Simulation summary

BEEF-vdW on rev-vdW-DF2 geometries run on bare Cu(111) surface, ordered monolayer of the phosphonic acid C6H2F5O3P (R-PO(OH)2 → RPO3H* + ½ H2, R = pentafluorophenyl), molecules packed at 2.6 per nm², 1 to a cell (remark: not checked against measurements) finished: ΔE_rxn per molecule (vs uncoated surface + gas, negative if favourable) = -1.05 eV, surface work function prior to functionalisation = 4.99 eV